Crystal; Space group; Case; Theory; Remark; Spin polarization P close to the Fermi level [%]
PtNiO2; R-3m; (11-20) surface, 7.1 Å film; HSE; "not the ground state; doubtful"; 86.37